Relaxed structures from a DFT study of Ir(cyclo[CCHCHCHCH]) adsorbed on Si-terminated IrSi(011) (axes b < a < c) precovered with 15.3 Si per nm²

They can include metastable forms and reference structures, such as a clean host or a free molecule. Learned potentials proposed many of the starting structures, and made any amorphous part.

A slab (C5H4Ir49Si72), relaxed in rev-vdW-DF2 with the first 48 atoms held:
130
Lattice="13.176 0 0 -5.5698 11.9409 0 0 0 27.5" pbc="T T F"
Si 6.923 2.416 6
Si -0.296 2.818 6
Si 2.237 5.401 6
Si 8.194 5.803 6
Si -2.449 8.386 6
Si 3.507 8.788 6
Si 6.04 11.371 6
Si -1.179 11.774 6
Ir 0.398 0.6 6.788
Ir 4.62 2.107 6.788
Ir 8.888 3.585 6.788
Ir -0.066 5.092 6.788
Ir 4.201 6.571 6.788
Ir 8.423 8.078 6.788
Ir -0.485 9.556 6.788
Ir 3.737 11.063 6.788
Ir 6.696 0.194 7.05
Ir 10.963 1.672 7.05
Ir 2.009 3.179 7.05
Ir 6.277 4.657 7.05
Ir -2.677 6.164 7.05
Ir 1.59 7.643 7.05
Ir 5.812 9.15 7.05
Ir -3.096 10.628 7.05
Si 2.703 0.961 7.837
Si 8.66 1.364 7.837
Si 11.193 3.947 7.837
Si 3.973 4.349 7.837
Si 6.506 6.932 7.837
Si -0.713 7.334 7.837
Si 1.82 9.917 7.837
Si 7.777 10.319 7.837
Si 12.434 0.724 8.916
Si 5.215 1.126 8.916
Si 7.747 3.709 8.916
Si 0.528 4.111 8.916
Si 3.061 6.694 8.916
Si 9.018 7.096 8.916
Si -1.625 9.68 8.916
Si 4.331 10.082 8.916
Ir 10.131 0.415 9.704
Ir 1.222 1.894 9.704
Ir 5.444 3.401 9.704
Ir 9.712 4.879 9.704
Ir 0.758 6.386 9.704
Ir 5.025 7.864 9.704
Ir -3.929 9.371 9.704
Ir 0.339 10.849 9.704
Ir 3.33 0.025 10.02
Ir 7.529 1.512 9.995
Ir -1.375 2.974 9.969
Ir 2.824 4.487 9.957
Ir 7.104 5.977 10.046
Ir -1.833 7.485 10.017
Ir 2.449 8.964 9.975
Ir 6.653 10.468 10.019
Si 3.486 2.323 10.711
Si 9.518 2.654 10.663
Si -1.158 5.253 10.746
Si 0.188 8.609 10.706
Si 2.616 11.237 10.737
Si -4.516 11.622 10.694
Si 4.802 5.628 10.766
Si 7.275 8.275 10.76
Si 0.132 2.072 11.818
Si 8.539 5.009 11.802
Si 1.374 5.487 11.833
Si -3.349 8.377 11.845
Si -0.817 10.98 11.834
Si 5.148 11.356 11.822
Si 6.026 2.478 11.851
Si 3.97 8.026 11.858
Ir 6.687 0.222 12.643
Ir 11.014 1.697 12.678
Ir -2.668 6.164 12.662
Ir 1.647 7.738 12.668
Ir -1.077 8.68 12.745
Ir -3.079 10.653 12.682
Ir 4.065 1.25 12.76
Ir 8.326 2.675 12.755
Ir 2.025 3.26 12.76
Ir 7.872 7.188 12.828
Ir 5.862 9.243 12.831
Ir 3.207 10.23 12.85
Ir 7.478 11.711 12.775
Ir 6.292 4.709 12.883
Ir 3.67 5.784 12.871
Ir -0.56 4.358 12.975
Si 10.319 3.878 13.406
Si 0.845 9.957 13.544
Si 9.061 0.503 13.562
Si 4.362 3.505 13.619
Si 8.245 9.461 13.617
Si 1.83 0.928 13.651
Si -0.34 6.628 13.671
Si 5.602 6.942 13.71
Si 12.169 0.865 14.67
Si 7.962 4.105 14.741
Si 0.74 3.445 14.758
Si 9.677 5.821 14.935
Si 1.929 6.925 14.956
Si 6.394 0.368 15.053
Si 2.655 4.681 15.066
Si 4.958 8.909 15.137
Si 2.663 9.117 15.086
Si -2.845 10.36 15.09
Si 6.576 10.529 15.132
Si 4.38 1.513 15.246
Si 8.012 7.409 15.33
Si -0.962 8.924 15.259
Si 8.259 1.817 15.412
Si 10.556 2.513 15.366
Si 5.939 4.928 15.383
Si -1.305 4.731 15.497
Si 2.372 0.589 15.924
Si -0.156 6.8 16.151
Si 8.455 9.498 16.205
Si 0.857 10.212 16.171
Si 4.324 3.611 16.347
Si 5.901 7.058 16.348
Ir -0.472 2.367 16.441
C 1.249 1.234 17.352
H 2.044 3.32 17.733
H 7.316 11.552 17.684
C 0.032 0.632 17.877
C 1.261 2.583 17.896
C -0.665 1.575 18.683
C 0.087 2.79 18.682
H 11.572 1.397 19.202
H -0.169 3.708 19.204

A slab (C5H4Ir49Si72), relaxed in rev-vdW-DF2 with the first 48 atoms held:
130
Lattice="13.176 0 0 -5.5698 11.9409 0 0 0 27.5" pbc="T T F"
Si 6.923 2.416 6
Si -0.296 2.818 6
Si 2.237 5.401 6
Si 8.194 5.803 6
Si -2.449 8.386 6
Si 3.507 8.788 6
Si 6.04 11.371 6
Si -1.179 11.774 6
Ir 0.398 0.6 6.788
Ir 4.62 2.107 6.788
Ir 8.888 3.585 6.788
Ir -0.066 5.092 6.788
Ir 4.201 6.571 6.788
Ir 8.423 8.078 6.788
Ir -0.485 9.556 6.788
Ir 3.737 11.063 6.788
Ir 6.696 0.194 7.05
Ir 10.963 1.672 7.05
Ir 2.009 3.179 7.05
Ir 6.277 4.657 7.05
Ir -2.677 6.164 7.05
Ir 1.59 7.643 7.05
Ir 5.812 9.15 7.05
Ir -3.096 10.628 7.05
Si 2.703 0.961 7.837
Si 8.66 1.364 7.837
Si 11.193 3.947 7.837
Si 3.973 4.349 7.837
Si 6.506 6.932 7.837
Si -0.713 7.334 7.837
Si 1.82 9.917 7.837
Si 7.777 10.319 7.837
Si 12.434 0.724 8.916
Si 5.215 1.126 8.916
Si 7.747 3.709 8.916
Si 0.528 4.111 8.916
Si 3.061 6.694 8.916
Si 9.018 7.096 8.916
Si -1.625 9.68 8.916
Si 4.331 10.082 8.916
Ir 10.131 0.415 9.704
Ir 1.222 1.894 9.704
Ir 5.444 3.401 9.704
Ir 9.712 4.879 9.704
Ir 0.758 6.386 9.704
Ir 5.025 7.864 9.704
Ir -3.929 9.371 9.704
Ir 0.339 10.849 9.704
Ir -1.367 2.984 9.923
Ir 3.328 0.032 10.018
Ir 7.524 1.508 10.002
Ir 2.817 4.484 9.96
Ir 7.113 5.978 10.046
Ir -1.839 7.479 10.048
Ir 2.444 8.962 9.976
Ir 6.655 10.45 9.989
Si 9.52 2.669 10.643
Si 3.47 2.33 10.73
Si 0.195 8.612 10.713
Si -4.527 11.624 10.705
Si -1.154 5.239 10.759
Si 4.806 5.625 10.753
Si 7.3 8.255 10.763
Si 2.609 11.235 10.769
Si 0.163 2.09 11.82
Si 8.58 5.001 11.823
Si 1.384 5.514 11.835
Si 3.946 8.016 11.835
Si -0.793 11.032 11.841
Si 5.153 11.308 11.782
Si 6.004 2.468 11.857
Si -3.338 8.375 11.866
Ir 11.026 1.676 12.435
Ir 6.722 0.265 12.706
Ir 8.333 2.671 12.73
Ir 1.677 7.796 12.723
Ir -1.066 8.73 12.738
Ir 5.869 9.205 12.741
Ir -3.086 10.667 12.658
Ir 4.043 1.261 12.777
Ir 3.651 5.772 12.829
Ir -2.655 6.173 12.774
Ir 7.461 11.708 12.785
Ir 1.981 3.298 12.862
Ir 6.272 4.694 12.855
Ir 7.877 7.194 12.91
Ir 3.249 10.268 12.884
Ir -0.569 4.427 13.013
Si 10.354 3.719 13.487
Si 9.176 0.549 13.622
Si 4.326 3.513 13.647
Si -0.277 6.71 13.638
Si 8.236 9.482 13.614
Si 0.855 10.021 13.569
Si 1.787 0.946 13.679
Si 5.565 6.939 13.684
Si 11.883 0.944 14.588
Si 7.83 4.045 14.719
Si 9.22 5.932 14.775
Si 0.495 3.431 14.883
Si 1.854 6.868 15.026
Si 4.858 8.986 14.987
Si 6.496 10.592 15.028
Si 6.485 0.49 15.124
Si 2.489 4.591 15.074
Si 2.555 9.072 15.106
Si -2.889 10.367 15.065
Si -1.632 5.348 15.21
Si -0.96 9.04 15.245
Si 4.377 1.488 15.259
Si 5.829 4.929 15.375
Si 8.427 1.877 15.48
Si 7.758 7.51 15.482
Si 10.66 3.121 15.808
Si 2.355 0.562 15.934
Si -0.236 6.983 16.224
Si 8.35 9.6 16.172
Si 0.841 10.303 16.19
Si 4.226 3.597 16.331
Si 5.608 7.092 16.304
Ir -0.536 2.078 16.449
C 1.281 1.085 17.419
H 1.93 3.235 17.7
H 7.452 11.327 17.826
C 1.2 2.455 17.9
C 0.108 0.43 17.964
C 12.512 1.366 18.704
C 0.019 2.625 18.671
H 11.584 1.151 19.228
H -0.297 3.547 19.152

A slab (C5H4Ir49Si72), relaxed in rev-vdW-DF2 with the first 48 atoms held:
130
Lattice="13.176 0 0 -5.5698 11.9409 0 0 0 27.5" pbc="T T F"
Si 6.923 2.416 6
Si -0.296 2.818 6
Si 2.237 5.401 6
Si 8.194 5.803 6
Si -2.449 8.386 6
Si 3.507 8.788 6
Si 6.04 11.371 6
Si -1.179 11.774 6
Ir 0.398 0.6 6.788
Ir 4.62 2.107 6.788
Ir 8.888 3.585 6.788
Ir -0.066 5.092 6.788
Ir 4.201 6.571 6.788
Ir 8.423 8.078 6.788
Ir -0.485 9.556 6.788
Ir 3.737 11.063 6.788
Ir 6.696 0.194 7.05
Ir 10.963 1.672 7.05
Ir 2.009 3.179 7.05
Ir 6.277 4.657 7.05
Ir -2.677 6.164 7.05
Ir 1.59 7.643 7.05
Ir 5.812 9.15 7.05
Ir -3.096 10.628 7.05
Si 2.703 0.961 7.837
Si 8.66 1.364 7.837
Si 11.193 3.947 7.837
Si 3.973 4.349 7.837
Si 6.506 6.932 7.837
Si -0.713 7.334 7.837
Si 1.82 9.917 7.837
Si 7.777 10.319 7.837
Si 12.434 0.724 8.916
Si 5.215 1.126 8.916
Si 7.747 3.709 8.916
Si 0.528 4.111 8.916
Si 3.061 6.694 8.916
Si 9.018 7.096 8.916
Si -1.625 9.68 8.916
Si 4.331 10.082 8.916
Ir 10.131 0.415 9.704
Ir 1.222 1.894 9.704
Ir 5.444 3.401 9.704
Ir 9.712 4.879 9.704
Ir 0.758 6.386 9.704
Ir 5.025 7.864 9.704
Ir -3.929 9.371 9.704
Ir 0.339 10.849 9.704
Ir -1.377 2.969 9.926
Ir 3.331 0.03 10.002
Ir 7.532 1.513 9.999
Ir 2.818 4.495 9.961
Ir 7.098 5.969 10.041
Ir -1.821 7.481 9.982
Ir 2.443 8.955 9.99
Ir 6.645 10.457 9.989
Si 3.469 2.335 10.705
Si 9.525 2.645 10.669
Si 7.266 8.268 10.748
Si 0.188 8.598 10.72
Si -4.532 11.627 10.671
Si -1.125 5.214 10.787
Si 4.804 5.623 10.761
Si 2.612 11.237 10.753
Si 0.138 2.098 11.819
Si 8.508 4.976 11.791
Si -3.36 8.353 11.809
Si -0.793 11 11.824
Si 5.138 11.34 11.807
Si 6.054 2.483 11.855
Si 1.352 5.507 11.871
Si 3.933 8.004 11.859
Ir -2.684 6.153 12.5
Ir 11.046 1.687 12.58
Ir -3.097 10.635 12.564
Ir 6.703 0.256 12.679
Ir 4.073 1.261 12.72
Ir -1.095 8.699 12.741
Ir 7.446 11.679 12.731
Ir 8.371 2.667 12.803
Ir 2 3.295 12.81
Ir 3.661 5.758 12.843
Ir 7.861 7.184 12.812
Ir 1.638 7.758 12.768
Ir 5.841 9.215 12.783
Ir 6.305 4.686 12.898
Ir 3.211 10.243 12.853
Ir -0.574 4.372 13.141
Si 10.331 3.869 13.369
Si 1.815 0.916 13.49
Si 9.137 0.5 13.641
Si 4.356 3.495 13.634
Si 8.221 9.472 13.59
Si 0.825 10.004 13.564
Si -0.397 6.657 13.699
Si 5.584 6.916 13.702
Si 12.04 0.93 14.661
Si 7.994 4.07 14.776
Si 9.606 5.895 14.761
Si 0.709 3.362 14.94
Si -2.955 10.473 15.014
Si 6.47 10.563 15.044
Si 6.366 0.489 15.083
Si 2.601 4.683 15.059
Si 1.769 6.884 15.084
Si 4.895 8.888 15.076
Si 2.576 9.051 15.062
Si -1.057 9.045 15.247
Si 4.245 1.512 15.252
Si 7.971 7.451 15.339
Si 5.936 4.877 15.397
Si 8.393 1.782 15.505
Si -1.563 4.872 15.521
Si 2.089 0.725 15.765
Si 0.807 10.274 16.121
Si -0.374 6.897 16.186
Si 8.363 9.585 16.155
Si 10.739 2.74 16.263
Si 5.859 7.037 16.316
Si 4.257 3.605 16.351
Ir 0.078 1.755 16.535
C 11.557 2.248 17.885
H 5.678 11.939 17.924
C 11.882 0.851 18.161
H -0.388 4.108 18.301
C -0.475 3.024 18.361
C 0.011 0.788 18.697
C 0.514 2.138 18.843
H -5.024 11.821 18.968
H 1.485 2.415 19.244

A slab (C5H4Ir49Si72), relaxed in rev-vdW-DF2 with the first 48 atoms held:
130
Lattice="13.176 0 0 -5.5698 11.9409 0 0 0 27.5" pbc="T T F"
Si 6.923 2.416 6
Si -0.296 2.818 6
Si 2.237 5.401 6
Si 8.194 5.803 6
Si -2.449 8.386 6
Si 3.507 8.788 6
Si 6.04 11.371 6
Si -1.179 11.774 6
Ir 0.398 0.6 6.788
Ir 4.62 2.107 6.788
Ir 8.888 3.585 6.788
Ir -0.066 5.092 6.788
Ir 4.201 6.571 6.788
Ir 8.423 8.078 6.788
Ir -0.485 9.556 6.788
Ir 3.737 11.063 6.788
Ir 6.696 0.194 7.05
Ir 10.963 1.672 7.05
Ir 2.009 3.179 7.05
Ir 6.277 4.657 7.05
Ir -2.677 6.164 7.05
Ir 1.59 7.643 7.05
Ir 5.812 9.15 7.05
Ir -3.096 10.628 7.05
Si 2.703 0.961 7.837
Si 8.66 1.364 7.837
Si 11.193 3.947 7.837
Si 3.973 4.349 7.837
Si 6.506 6.932 7.837
Si -0.713 7.334 7.837
Si 1.82 9.917 7.837
Si 7.777 10.319 7.837
Si 12.434 0.724 8.916
Si 5.215 1.126 8.916
Si 7.747 3.709 8.916
Si 0.528 4.111 8.916
Si 3.061 6.694 8.916
Si 9.018 7.096 8.916
Si -1.625 9.68 8.916
Si 4.331 10.082 8.916
Ir 10.131 0.415 9.704
Ir 1.222 1.894 9.704
Ir 5.444 3.401 9.704
Ir 9.712 4.879 9.704
Ir 0.758 6.386 9.704
Ir 5.025 7.864 9.704
Ir -3.929 9.371 9.704
Ir 0.339 10.849 9.704
Ir 2.822 4.488 9.944
Ir 3.327 0.02 10.014
Ir 7.531 1.504 10.007
Ir -1.361 2.996 9.975
Ir 7.097 5.954 10.01
Ir -1.831 7.511 9.998
Ir 2.429 8.939 9.983
Ir 6.649 10.454 9.975
Si -1.181 5.301 10.63
Si 3.486 2.317 10.718
Si 9.516 2.655 10.675
Si 7.288 8.249 10.725
Si -4.529 11.601 10.707
Si 4.807 5.619 10.751
Si 0.193 8.596 10.751
Si 2.607 11.216 10.783
Si 0.145 1.983 11.808
Si 8.495 4.941 11.801
Si 1.365 5.496 11.839
Si 3.868 7.983 11.845
Si -3.349 8.368 11.838
Si -0.794 10.986 11.844
Si 5.127 11.317 11.795
Si 6.033 2.44 11.858
Ir 10.99 1.652 12.515
Ir -2.704 6.094 12.528
Ir 6.718 0.219 12.706
Ir 2.028 3.223 12.73
Ir -0.598 4.175 12.669
Ir 5.838 9.181 12.678
Ir -3.09 10.645 12.659
Ir 4.072 1.222 12.759
Ir 8.34 2.678 12.784
Ir 6.262 4.691 12.834
Ir 3.633 5.747 12.819
Ir 7.864 7.19 12.802
Ir -1.087 8.677 12.76
Ir 7.444 11.684 12.795
Ir 1.601 7.711 12.876
Ir 3.228 10.225 12.91
Si 4.339 3.486 13.61
Si 10.391 3.789 13.556
Si -0.484 6.447 13.561
Si 8.209 9.46 13.588
Si 0.826 9.976 13.604
Si 9.157 0.52 13.652
Si 1.797 0.931 13.656
Si 5.555 6.928 13.654
Si 11.893 1 14.622
Si 0.524 3.526 14.681
Si 7.961 4.098 14.752
Si 9.509 5.959 14.787
Si 4.822 9.027 14.905
Si 2.538 4.664 14.964
Si 6.497 10.614 15.04
Si 6.476 0.513 15.116
Si -2.921 10.363 15.075
Si 4.375 1.499 15.248
Si 1.672 6.837 15.191
Si 2.509 9.007 15.15
Si 5.892 4.922 15.331
Si 7.788 7.447 15.318
Si -0.994 9.056 15.277
Si 8.419 1.845 15.49
Si 2.369 0.575 15.906
Si 11.028 3.683 15.86
Si -0.617 6.777 15.897
Si 8.327 9.523 16.137
Si 5.642 7.107 16.211
Si 0.806 10.317 16.174
Si 4.225 3.626 16.261
Ir -0.436 2.244 16.362
Si -2.53 5.775 16.92
C 1.322 1.155 17.375
H 2.067 3.267 17.692
H 7.386 11.477 17.681
C 0.093 0.562 17.851
C 1.295 2.521 17.864
C -0.652 1.529 18.59
C 0.099 2.745 18.601
H 11.566 1.359 19.074
H -0.186 3.675 19.086

A slab (C5H4Ir49Si72), relaxed in rev-vdW-DF2 with the first 48 atoms held:
130
Lattice="13.176 0 0 -5.5698 11.9409 0 0 0 27.5" pbc="T T F"
Si 6.923 2.416 6
Si -0.296 2.818 6
Si 2.237 5.401 6
Si 8.194 5.803 6
Si -2.449 8.386 6
Si 3.507 8.788 6
Si 6.04 11.371 6
Si -1.179 11.774 6
Ir 0.398 0.6 6.788
Ir 4.62 2.107 6.788
Ir 8.888 3.585 6.788
Ir -0.066 5.092 6.788
Ir 4.201 6.571 6.788
Ir 8.423 8.078 6.788
Ir -0.485 9.556 6.788
Ir 3.737 11.063 6.788
Ir 6.696 0.194 7.05
Ir 10.963 1.672 7.05
Ir 2.009 3.179 7.05
Ir 6.277 4.657 7.05
Ir -2.677 6.164 7.05
Ir 1.59 7.643 7.05
Ir 5.812 9.15 7.05
Ir -3.096 10.628 7.05
Si 2.703 0.961 7.837
Si 8.66 1.364 7.837
Si 11.193 3.947 7.837
Si 3.973 4.349 7.837
Si 6.506 6.932 7.837
Si -0.713 7.334 7.837
Si 1.82 9.917 7.837
Si 7.777 10.319 7.837
Si 12.434 0.724 8.916
Si 5.215 1.126 8.916
Si 7.747 3.709 8.916
Si 0.528 4.111 8.916
Si 3.061 6.694 8.916
Si 9.018 7.096 8.916
Si -1.625 9.68 8.916
Si 4.331 10.082 8.916
Ir 10.131 0.415 9.704
Ir 1.222 1.894 9.704
Ir 5.444 3.401 9.704
Ir 9.712 4.879 9.704
Ir 0.758 6.386 9.704
Ir 5.025 7.864 9.704
Ir -3.929 9.371 9.704
Ir 0.339 10.849 9.704
Ir -1.358 2.995 9.925
Ir 2.829 4.49 9.932
Ir 6.627 10.427 9.948
Ir 3.319 0.008 10.004
Ir 7.527 1.513 10
Ir 7.106 5.963 10.039
Ir -1.838 7.5 9.999
Ir 2.441 8.943 9.987
Si -1.187 5.295 10.639
Si 3.493 2.311 10.71
Si 9.498 2.67 10.684
Si 0.201 8.579 10.736
Si 2.61 11.248 10.695
Si -4.558 11.591 10.738
Si 4.816 5.614 10.751
Si 7.261 8.264 10.758
Si 0.172 1.959 11.812
Si 8.494 4.938 11.832
Si 1.375 5.449 11.842
Si -3.375 8.325 11.836
Si -0.788 10.932 11.839
Si 5.184 11.293 11.771
Si 6.071 2.431 11.882
Si 3.977 7.98 11.873
Ir 10.983 1.66 12.383
Ir -0.573 4.123 12.617
Ir -2.713 6.092 12.566
Ir -3.105 10.598 12.581
Ir 6.732 0.169 12.72
Ir 4.1 1.172 12.716
Ir 2.092 3.218 12.665
Ir -1.09 8.622 12.736
Ir 3.185 10.122 12.712
Ir 3.683 5.758 12.796
Ir 7.828 7.177 12.812
Ir 1.635 7.649 12.829
Ir 8.367 2.643 12.865
Ir 6.279 4.663 12.889
Ir 5.866 9.267 12.903
Ir 7.492 11.736 12.908
Si 10.415 3.811 13.544
Si 9.215 0.449 13.596
Si 4.335 3.458 13.629
Si -0.476 6.417 13.593
Si 8.231 9.441 13.649
Si 0.851 9.878 13.607
Si 1.856 0.966 13.7
Si 5.54 6.973 13.767
Si 11.968 1.279 14.511
Si 7.837 4.056 14.756
Si 9.488 5.815 14.816
Si 4.42 10.05 14.762
Si -0.128 3.413 14.939
Si 2.153 4.143 14.95
Si 1.741 6.526 15.015
Si -2.903 10.345 15.021
Si 6.432 0.32 15.132
Si 6.687 10.787 15.138
Si 4.362 1.355 15.214
Si 2.529 8.739 15.202
Si -1.067 8.881 15.243
Si 7.816 7.405 15.35
Si 5.777 4.862 15.446
Si 8.253 1.765 15.603
Ir 10.288 0.27 15.794
Si 2.328 0.534 15.992
Si -1.986 4.513 15.979
Si -0.489 6.611 16.027
Si 0.787 10.085 16.131
Si 4.078 3.456 16.198
Si 5.609 7.072 16.184
Si 8.385 9.5 16.21
Si 10.016 2.638 16.95
C 10.829 1.233 17.816
H -0.169 1.812 18.029
C 10.147 0.015 18.242
C 12.216 1.094 18.239
H 3.496 11.822 18.294
C 5.526 11.154 18.902
C 6.784 11.821 18.894
H 7.713 11.419 19.293
H 5.323 10.183 19.351
